Q: What does PBEsol give for WMo2C3 (Amm2)?
A: The bulk modulus is 385 GPa.

Q: What does PBEsol give for W3Zn2CdGa6 (Fmmm, #69)?
A: The bulk modulus is 160 GPa.

Q: What does PET-OMAD-S (machine-learned potential) give for Cu2Ga3 (P-3m1, #164)?
A: The bulk modulus is 84 GPa.

Q: What does PET-OMat-S (machine-learned potential) give for PtNiCu2 (I4/mmm)?
A: The bulk modulus is 179 GPa.

Task: estimate the r2SCAN result for Ba2ScSbO6 (Fm-3m, #225).
Answer: bulk modulus 155 GPa

Q: What does PET-OMat-S (machine-learned potential) give for NiAuAl2 (R3m, #160)?
A: The bulk modulus is 118 GPa.

Task: estimate the rev-vdW-DF2 result for AsSeBr (P63mc, #186).
Answer: bulk modulus 28 GPa

Q: What does PBEsol give for MnPt2Ni2 (C2/m, #12) (remark: not the ground state)?
A: The bulk modulus is 209 GPa.